DFT results

WC gives SrRb$_{2}$Se$_{2}$O$_{8}$ (R$\bar{3}$m, no. 166) a formation enthalpy of -1.42 eV atom⁻¹.

HSE gives Zn$_{2}$MgSSe$_{2}$ (P3m1, no. 156) (remark: doubtful: it includes the strain energy of another functional's geometry) a formation enthalpy of -0.85 eV atom⁻¹.